First-principles data

formula	symmetry	functional	result
Na6OsO6	R-3	HSE06	calculated smallest direct band-gap energy Eg,dir 1.50 eV
Ir2CrAl	P4/mmm	r2SCAN	Ir 5d projected DOS at the Fermi level (states/eV per Ir atom) 0.28; Cr 3d projected DOS at the Fermi level (states/eV per Cr atom) 0.45; Al 3p projected DOS at the Fermi level (states/eV per Al atom) 0.10
monoclinic Ag6Zn5	#12	r2SCAN	hyperbolic window width 0.00 eV; mean imaginary dielectric constant ε₂ due to interband transitions at wavelengths of 800 to 2500 nm 41
cubic Ca4Rh7Sn6	#229	r2SCAN	avg. Bader vol. (Ca) 12.7 Å^3; avg. Bader vol. (Rh) 21.6 Å^3; avg. Bader vol. (Sn) 22.4 Å^3
C13H12Cl2O5	P21	r2SCAN + spin-orbit coupling	magnitude of the valence-band spin splitting 0.00 meV; conduction-band spin splitting Δc 0.00 meV
monoclinic CaYSc2Se4	#10	r2SCAN	46 component of the elastic stiffness tensor in Voigt notation 24.0 GPa
tetragonal Y5Ir2Pd	#140	r2SCAN	Y 4d projected DOS at the Fermi level (states/eV per Y atom) 1.00; Ir 5d projected DOS at the Fermi level (states/eV per Ir atom) 0.23; Pd 4d projected DOS at the Fermi level (states/eV per Pd atom) 0.17
YNiAl5	P4/mmm	r2SCAN	average QTAIM charge of Y 1.27 e; average QTAIM charge of Ni -3.46 e; average QTAIM charge of Al 0.44 e
orthorhombic BaPd2Al3	#63	r2SCAN	Drude plasma frequency 3.22 eV; RMS Fermi velocity 4.47 ×10⁵ m/s; λ × ρ0 22.7 ×10⁻¹⁶ Ω m²; lowest plasma frequency ωp 2.61 eV; highest plasma frequency ωp in any direction 3.64 eV; resistivity × MFP along the best axis 15.3 ×10⁻¹⁶ Ω m²
orthorhombic CsRbAg2I4	#23	r2SCAN+rVV10	formation enthalpy -0.96 eV per atom
rhombohedral IrO3	#167	r2SCAN	Drude plasma frequency 3.57 eV; RMS Fermi velocity 3.41 ×10⁵ m/s; λ × ρ0 14.0 ×10⁻¹⁶ Ω m²; lowest plasma frequency ωp 3.25 eV; highest plasma frequency ωp in any direction 4.14 eV; resistivity × MFP along the best axis 10.8 ×10⁻¹⁶ Ω m²
Ag2InAl	C2/m	r2SCAN	hyperbolic window width 0.00 eV; mean imaginary dielectric constant ε₂ due to interband transitions at wavelengths of 800 to 2500 nm 42
rhombohedral Y2ZnNiO6	#148	HSE06	calculated smallest direct band-gap energy Eg,dir 2.95 eV; calculated Eg^SOC 2.56 eV
monoclinic Y2Mg2Pd3	#12	r2SCAN	formation enthalpy -0.71 eV per atom
rhombohedral BaMgAg4In2	#166	r2SCAN	Drude plasma frequency 5.01 eV; RMS Fermi velocity 7.10 ×10⁵ m/s; λ × ρ0 15.7 ×10⁻¹⁶ Ω m²; lowest plasma frequency ωp 2.97 eV; highest plasma frequency ωp in any direction 5.76 eV; resistivity × MFP along the best axis 12.3 ×10⁻¹⁶ Ω m²
monoclinic SrMg9Ga3	#12	r2SCAN	absorption cross section per unit volume of a small sphere in water from 400 to 700 nm 9.9 μm²/μm³; absorption cross section per unit volume of a small sphere in water from 700 to 1350 nm 2.4 μm²/μm³